formula  space group  system  theory  result
Ba3SrSi8O8N8  P1  -  r²SCAN  energy above hull (E_hull) 3 meV per atom; E_coh per atom 6.08 eV per atom; density ρ 4.23 g/cm^3
CaPbZn  P6₃mc  CB electrons  HSE06 + spin-orbit coupling  thermopower at 900 K for a doping level of 1e+18 cm⁻³ -55 uV/K; thermopower at 900 K for a doping level of 1e+19 cm⁻³ -56 uV/K; thermopower at 900 K for a doping level of 1e+20 cm⁻³ -60 uV/K; thermopower at 900 K for a doping level of 1e+21 cm⁻³ -63 uV/K
H-type La₂O₇Si₂  -  -  r²SCAN  phonon free energy at 50 K 80 meV per atom; phonon free energy at 100 K 78 meV per atom; phonon free energy at 200 K 69 meV per atom; phonon free energy at 298 K 53 meV per atom; phonon free energy at 600 K -29 meV per atom; phonon free energy at 1000 K -191 meV per atom
O₄Sr₂Zr  Pbam  for T = 300 K  r²SCAN  third- to second-order force ratio F3/F2 in percent at classical thermal displacements 16; % of heat-carrying phonon scattering from 4ph processes 7; percentage of lattice thermal conductivity from wave-like tunnelling 6
PdPt₂Sc₄Zn  R3̄m  -  PBEsol + spin-orbit coupling  plasma frequency along the a axis 4.1 eV; ħω_p,c 3.7 eV
AuO₃Y  Pbcm  p-type carriers  HSE06 + spin-orbit coupling  max. power factor/τ (T = 300 K) 18 ×10¹⁰ W/(m K² s); max. power factor/τ (T = 600 K) 26 ×10¹⁰ W/(m K² s); max. power factor/τ (T = 900 K) 27 ×10¹⁰ W/(m K² s)
B₂HoRu₃  P6/mmm  -  r²SCAN  resistivity ρa at T = 300 K 54 μΩ-cm; resistivity parallel to c at 300 K 26 μΩ-cm
antifluorite Ir₂P  -  -  r²SCAN  dNN(Ir–P) 2.40 Å
Sn2B2O5  P1  -  r²SCAN  maximum squared thickness-shear coupling factor 2.6 %; maximum e31,f of a clamped film 0.42 C m⁻²; maximum thin-film energy harvesting figure of merit 1.6 GPa
Bi₂NiO₆Pt  R3  -  r²SCAN+U and HSE06  elastic constant C15 5.3 GPa
ilmenite-type O₃SbTl  -  p-type carriers  HSE06 + spin-orbit coupling  (S²σ/τ)_max at T = 300 K subject to abs(S) ≥ 100 μV/K 3.5 ×10¹⁰ W/(m K² s); (S²σ/τ)_max at T = 600 K subject to abs(S) ≥ 100 μV/K 11 ×10¹⁰ W/(m K² s)
Sr2ScO3Cl  P4/nmm  -  r²SCAN  Fröhlich α (electrons) 3.40; binding energy of the electron polaron 154 meV; polaron mass for electrons 1.3 m_e; hole Fröhlich coupling constant 6.90; mean polar LO phonon energy 43 meV
WO2  P42/mnm  -  r²SCAN+U  dω/dP of the highest-frequency phonon 4.8 cm-1/GPa; mode Grüneisen parameter γ(ω_max) 1.86; minimum phonon Gruneisen parameter with a low-frequency cutoff of 50 cm-1 -3.9; bulk modulus B 255 GPa
hexagonal H₃LaO₃  -  CB electrons  HSE06 + spin-orbit coupling  thermopower at 600 K for a doping level of 1e+18 cm⁻³ -519 uV/K; thermopower at 600 K for a doping level of 1e+19 cm⁻³ -323 uV/K; thermopower at 600 K for a doping level of 1e+20 cm⁻³ -143 uV/K; thermopower at 600 K for a doping level of 1e+21 cm⁻³ -36 uV/K
FNdO  Pnma  for T = 300 K  r²SCAN  phonon thermal conductivity 2.3 W/(m·K); lattice contribution to thermal conductivity in the isotopically pure limit 2.3 W/(m·K); lattice thermal conductivity of a polycrystal with 100 nm grains 2.0 W/(m·K); lattice component of thermal diffusivity 0.90 mm²/s; CV per unit volume 2.54 MJ/(m³ K); anharmonic phonon line width in % of frequency (heat-capacity-weighted average) 3.9
AgBiTe₂  R3̄m  -  HSE06 + spin-orbit coupling  carrier concentration n = p in the undoped material at 300 K 9.1e+17 cm⁻³; carrier concentration n = p in the undoped material at 600 K 1.6e+19 cm⁻³; carrier concentration n = p in the undoped material at 900 K 5.8e+19 cm⁻³